Simulation summary

## La12Cu5Si3BSe12S16 in P1
HSE06 results
computed bandgap: 2.36 eV

## MnSi2Bi in P4/nmm
r²SCAN+rVV10 results
formation enthalpy: -0.03 eV/atom

## Ag5S3 in P21/m, non-spin-polarized
r²SCAN+rVV10 results
formation enthalpy: -0.02 eV/atom

## InNbO3 in P-1
r²SCAN results
volume per atom: 17.1 A^3/atom